An O atom (bonded to 1 Ga and 2 Zn at 1.84 to 1.99 Å) in amorphous phase of In-Ga-Zn-O with 2:1:1 cation stoichiometry (quenched sample no. 6, free of defects) was studied in HSE06 on r2SCAN geometries (remark: such values missed their lab check; a learned potential made the glass), where its ¹⁷O QCC (C_Q) equals 4.09 MHz.
Within r2SCAN with semicore states, an O atom (bonded to 1 In, 1 Ga and 1 Zn at 1.80 to 2.02 Å) in amorphous InGaZnO₄ (quenched sample no. 3, free of defects) (remark: such values missed their lab check; a learned potential made the glass) is found to have a ¹⁷O QCC (C_Q) of 5.19 MHz.